- zinc-blende GaAs (space group F-43m), Ca on Ga's site, in its lowest form at each charge: r2SCAN meta-GGA elastic dipole P at charge -1, Fermi level at the valence band maximum, with Pij = P δij (positive for expansion of the host) 9.6 eV
- zinc-blende GaP (space group F-43m), Ru on Ga's site, in its lowest form at each charge: r2SCAN meta-GGA (remark: not checked against measurements) elastic dipole P at charge +1, Fermi level at the valence band maximum, with Pij = P δij (positive for expansion of the host) -1.7 eV